According to r2SCAN+rVV10, (cyclopentadienyl)trimethoxohafnium adsorbed on a full inhibitor layer of bis(dimethylamino)dimethylsilane (bound by SiMe2(NMe2)2 + H* → SiC4H12N* + C2H7N; 1.7 per nm²), less one molecule per cell, on amorphous HfO$_2$ with 6.7×10¹⁴ OH/cm² (1.19 nm² cell) (remark: one patch of a glass that a learned potential made) has a d$_{min}$(O_molecule–Hf_surface) of 2.28 angstrom, a d$_{min}$(Hf_molecule–O_surface) of 2.21 angstrom, a height of the precursor's Hf relative to the undisturbed layer's topmost non-H atom of -2.6 angstrom and a Bader charge of the adsorbate of 0.00 e.